{"formula": "corundum (alumina)", "case": "Tc_Al, charge 0, spin 1, about C1 symmetry, nucleus: Tc with 6 O at 2.00 to 2.06 Å, part of the defect and with the most spin", "xc": "HSE", "remark": "not checked against measurements", "⁹⁹Tc nuclear quadrupole coupling constant (NQCC), eQV_zz/h [MHz]": -56.9, "η_EFG": 0.23}